Simulation summary

Calculations on a (100)-cut slab of EuZnSbF (approximately 8 Å thick) with HSEsol yield a largest spin moment on one atom of 6.740 μB.

With DFT-PBEsol, we obtain for the (100) surface plane of tetragonal FeCoPd2 (No. 139) (film thickness 5.6 Å) (remark: doubtful: the result may have an error that comes from the set-up or the analysis) a largest spin moment on one atom of 3.260 μB.

With r2SCAN+rVV10, we obtain for trigonal CoTcCl6 (No. 162) a largest spin moment on one atom of 2.539 μB.

With DFT-HSE06, we obtain for the (110) surface plane of orthorhombic MgVO3 (No. 63) (film thickness 18.6 Å) a largest spin moment on one atom of 0.784 μB.

Calculations on the (11-20) surface plane of trigonal TlCoBiCl6 (No. 149) (film thickness 13.4 Å) with r2SCAN+rVV10 yield a largest spin moment on one atom of 2.646 μB.

With HISS, we obtain for the (100) surface plane of tetragonal Cs2ReFBr5 (No. 107) (film thickness 3.7 Å) (remark: not the ground state) a largest spin moment on one atom of 1.715 μB.

Calculations on cubic NbSi26C27 (No. 216) with DFT-PBEsol (remark: doubtful) yield a largest spin moment on one atom of 0.015 μB.

Calculations on Cd substituting for Al (6-fold site) in Bi2Al4O9 (Pbam) (1 in 8) with HLE16 yield a largest spin moment on one atom of 0.194 μB.

Calculations on the (11-20) surface plane of rhombohedral CuCrS2 (No. 160) (film thickness 3.5 Å) with WC yield a largest spin moment on one atom of 2.908 μB.

Calculations on a sheet of FePbO3 (R-3) (2 layers) with r2SCAN+rVV10 yield a largest spin moment on one atom of 4.005 μB.

With DFT-HSE06, we obtain for a W-on-Ge substitution in thortveitite-type Sc2Ge2O7 (No. 12) (substitution level 1/6) (remark: doubtful: two programs disagree under PBEsol) a largest spin moment on one atom of 0.933 μB.

Calculations on tetragonal SrCu2B2O6 (No. 140) with DFT-r2SCAN (remark: not the ground state) yield a largest spin moment on one atom of 0.671 μB.

With PBEsol+U, we obtain for a (001) film of Tm (about 8 Å thick, with Zr for the outermost Tm) a largest spin moment on one atom of 1.300 μB.

With BEEF-vdW, we obtain for tetragonal FeAlO4 (No. 109) (remark: not the ground state) a largest spin moment on one atom of 2.059 μB.

With DFT-PBEsol, we obtain for an Ir-on-vanadium substitution (site 1 of 2) in monoclinic InVO4 (No. 12) (substitution level 1/4) (remark: doubtful: the result may have an error that comes from the set-up or the analysis) a largest spin moment on one atom of 0.747 μB.

Calculations on Na3CrH6 (R-3) with DFT (LDA) yield a largest spin moment on one atom of 2.816 μB.